reaction Mo(CH2CHCH2)Cp(CO)2* → Mo(CH2CHCH2)Cp(CO)* + CO* on Mo(110) precovered with 2.9 CH2CHCH2 per nm², cell cross-section 1.75 nm^2 by r2SCAN+rVV10//rev-vdW-DF2 (remark: the same calculation in rev-vdW-DF2 missed its lab check on clean surfaces' barriers; the layer rearranges into a higher form than its reference, and a lower one may exist; an adsorbed state may be short-lived; the search may have missed a lower arrangement of the layer; only an estimate, as no saddle converged) => activation barrier from the adsorbed reactant 0.47 eV
the reaction Al(C2H5)2(Cp)* → Al(C2H5)2* + (Cp)* on Al/Sc-terminated Al3Sc(111) by rev-vdW-DF2 (remark: this method missed its lab check) => activation barrier from the adsorbed reactant 0.15 eV, energy of the transition state relative to the gas-phase reactant -1.43 eV
C6* (chain) → CCCCC* + C* on Rh(211), chain-C6: a chain of bare carbon atoms by r2SCAN+rVV10//rev-vdW-DF2 (remark: the same calculation in rev-vdW-DF2 missed its lab check; the slab's lower magnetic state isn't used) => activation barrier from the adsorbed reactant 1.11 eV
bond-breaking step that turns adsorbed Ti(NH3)Cl4 into adsorbed Ti(NH2)Cl4 plus hydrogen adatom on N/Ti-terminated TiN(100) by RPBE//rev-vdW-DF2 (remark: a much lower path may exist) => activation barrier from the adsorbed reactant 1.80 eV